Calculated properties

Crystal & Symmetry & System & Functional & Remark & d(Ru–Al) of the most stretched bond at tensile strain ε = 0% [Å] & d(Ru–Al) of the most stretched bond at tensile strain ε = 1.2% [Å] & d(Ru–Al) of the most stretched bond at tensile strain ε = 3% [Å] & d(Ru–Al) of the most stretched bond at tensile strain ε = 6% [Å] & d(Ru–Al) of the most stretched bond at tensile strain ε = 9% [Å] & d(Ru–Al) of the most stretched bond at tensile strain ε = 12% [Å] \\
\hline
ruthenium aluminide & Pm$\bar{3}$m & under uniaxial strain perpendicular to (110), in-plane lattice parameters fixed & DFT (r2SCAN) & run without spin, though a magnetic state lies lower at the highest stress & 2.582 & 2.602 & 2.633 & 2.686 & 2.739 & 2.792 \\